According to r2SCAN+rVV10, F-43m SiGe(110) on C2/m MgV2O6(001) has a work of separation of 0.860 J/m2, a closest atomic contact across the interface of 1.71 Å and an interface dipole (ID) of 0.357 eV. At the r2SCAN+rVV10 level, Na(110)/MgO(001) (rock salt type) shows an interface spacing of 2.98 Å.